Computed values

According to ωB97M-V//ωB97X-D3(BJ), gaseous VO(NH2)2 (name: diamidooxovanadium) has a change in cation energy upon geometry optimization from the neutral structure of -0.36 eV and an energy change of the anion on relaxation from the neutral geometry of -0.38 eV.

According to ωB97M-V//ωB97X-D3(BJ), gaseous Sn(dmamp)2 (name: bis(1-dimethylamino-2-methyl-2-propoxo)tin) has a change in cation energy upon geometry optimization from the neutral structure of -0.52 eV.

At the ωB97M-V//ωB97X-D3(BJ) level, gaseous Ir(C5Me5)(CO)2 (name: dicarbonyl(pentamethylcyclopentadienyl)iridium) shows a change in cation energy upon geometry optimization from the neutral structure of -0.24 eV.

At the ωB97M-V//ωB97X-D3(BJ) level, gaseous GaMe2(tBu) (name: (tert-butyl)dimethylgallium) shows a change in cation energy upon geometry optimization from the neutral structure of -0.95 eV.

At the ωB97M-V//ωB97X-D3(BJ) level, gaseous TeCl(NMe2) (name: chloro(dimethylamido)tellurium) shows a change in cation energy upon geometry optimization from the neutral structure of -0.44 eV and an energy change of the anion on relaxation from the neutral geometry of -1.20 eV.

According to ωB97M-V//ωB97X-D3(BJ), gaseous PCl2(SMe) (name: dichloro(methanethiolato)phosphine) has a change in cation energy upon geometry optimization from the neutral structure of -0.72 eV.

At the ωB97M-V//ωB97X-D3(BJ) level, gaseous CoBr(CO)2 (name: bromodicarbonylcobalt) shows a change in cation energy upon geometry optimization from the neutral structure of -0.44 eV.

According to ωB97M-V//ωB97X-D3(BJ), gaseous Rh(NH2) (name: amidorhodium) has a change in cation energy upon geometry optimization from the neutral structure of -0.01 eV.

According to ωB97M-V//ωB97X-D3(BJ), gaseous Pd(OAc) (name: (acetato)palladium) (remark: spin-contaminated; lacks the spin-orbit correction) has a change in cation energy upon geometry optimization from the neutral structure of -0.51 eV.

According to ωB97M-V//ωB97X-D3(BJ), gaseous Si(SiH3)3 (name: tris(silyl)silicon) has a change in cation energy upon geometry optimization from the neutral structure of -0.55 eV and an energy change of the anion on relaxation from the neutral geometry of -0.79 eV.

According to ωB97M-V//ωB97X-D3(BJ), gaseous S2 (name: disulfur) has a change in cation energy upon geometry optimization from the neutral structure of -0.11 eV and an energy change of the anion on relaxation from the neutral geometry of -0.19 eV.

At the ωB97M-V//ωB97X-D3(BJ) level, gaseous BCl3(PH3) (name: trichloro(phosphine)boron) (remark: DFT may falsely share the charge between the ion's pieces) shows an energy change of the cation on relaxation from the neutral geometry (cation consists of weakly bound fragments) of -0.98 eV.